Q: What does HSE06 give for Sc2NbSi2 (P4/mbm) (remark: without LO-TO splitting)?
A: The highest phonon wavenumber at q = 0 (without LO–TO splitting) is 385 1/cm.

Q: What does PET-OMat-S (machine-learned potential) give for PdPtBr₆ (R3̄, #148) (on the lattice of NiPtBr6)?
A: The frequency of the lowest Γ-point optical mode (negative values denote imaginary frequencies) is 48.43 1/cm.

Task: estimate the PET-OMat-S (machine-learned potential) result for W3MoC4 (P-6m2) (remark: without LO-TO splitting).
Answer: highest phonon wavenumber at q = 0 (without LO–TO splitting) 749 1/cm

Task: estimate the SevenNet-l3i5 (machine-learned potential) result for Sc3Se2P2 (C2/m).
Answer: frequency of the lowest Γ-point optical mode (negative values denote imaginary frequencies) 89.57 1/cm

Q: What does r²SCAN give for TiRhCu (C2/c, #15) (+1.5% biaxial strain in the (010) plane)?
A: The maximum first-shell bond length around rhodium is 3.040 Å and the (010) out-of-plane strain is -1.150 %.

Task: estimate the WC result for SnGeAs₂ (I4̄2d, #122).
Answer: density of states within about 0.2 eV of the Fermi energy 0.288 states/eV per atom

Q: What does PET-OMat-S (machine-learned potential) give for Ti₂NbSn (P4/mmm, #123)?
A: The stiffness matrix element C44 is 64.01 GPa, the isotropic Poisson ratio (VRH) is 0.305, the speed of sound (longitudinal, polycrystalline) is 5.204 km s⁻¹, the transverse wave speed c_T in a polycrystalline solid is 2.757 km s⁻¹ and the θ_D from elastic constants is 347.4 K.

Q: What does MS-PBEl give for SrCu₄In (F4̄3m, #216) (remark: doubtful: it includes the strain energy of another functional's geometry)?
A: The heat of formation is -0.1 eV per atom.